Computed values

When Li2PbO2 (C2/c) is calculated with SevenNet-l3i5 (machine-learned potential) (remark: doubtful: it relaxed to a cell whose proportions differ from the given one's by over 8%; without LO-TO splitting), the highest phonon wavenumber at q = 0 (without LO–TO splitting) is 774 cm-1.
We ran GGA-PBE on MnSnSe3 (R3) and found that its electronic DOS in a window of about ±0.2 eV centered on the Fermi energy is 0.406 states/eV per atom, its spin polarization around the Fermi energy is 10.66 % and its maximum site-projected spin moment is 3.895 μ_B.